Calculations on CsKFe2S4 in C2 with r2SCAN yield a ΔHf of -1.06 eV per atom.